Computed values

| compound | space group | case | functional | valence-band DOS effective mass md* from HSE06 [m0] |
|---|---|---|---|---|
| chalcopyrite ZnSiP2 | I-42d, tetragonal | - | HSE06 with spin-orbit coupling where it matters, at 300 K | 0.51 |
| ordered ZnBeSe0.5S1.5 | Pmn21, orthorhombic | carriers: holes | HSE06 with spin-orbit coupling where it matters, at 300 K | 0.90 |
| CdBeSe2 | Cc, monoclinic | - | HSE06 with spin-orbit coupling where it matters, at 300 K | 0.73 |
| SrCa2Pb4S7 | I4/mmm, tetragonal | - | HSE06 with spin-orbit coupling where it matters, at 300 K | 1.13 |
| CaMgTe2 | P-3m1, trigonal | - | HSE06 with spin-orbit coupling where it matters, at 300 K | 0.65 |
| MgCd2Te3 | Cmc21, orthorhombic | carriers: holes | HSE06 with spin-orbit coupling where it matters, at 300 K | 0.69 |
| chalcopyrite In0.5Al0.5As | - | - | HSE06 with spin-orbit coupling where it matters, at 300 K | 0.65 |
| ordered BeSe0.5S0.5 | R3m, rhombohedral | - | HSE06 with spin-orbit coupling where it matters, at 300 K | 0.54 |